DFT results

oxygen vacancy near the a-SiO$_{2}$/a-InGaZnO$_{4}$ interface, 1.3 Å into the a-InGaZnO$_{4}$ from interface 1
functional: HISS
remark: one site in one model; shallow levels aren't counted; a lower structure may be missing
stable charge state at the a-InGaZnO$_{4}$ VBM: 2 e
stable charge state at the CBM of amorphous InGaZnO$_{4}$: 0.00 e

O vacancy with added NH near the interface of amorphous Al$_{2}$O$_{3}$ on amorphous InGaZnO$_{4}$, 5.1 Å into the a-Al$_{2}$O$_{3}$ from interface 1
functional: DFT-HSE06
remark: one site in one model; shallow levels aren't counted
stable charge state at the a-InGaZnO$_{4}$ VBM: 2 e
stable charge state at the CBM of amorphous InGaZnO$_{4}$: 0.00 e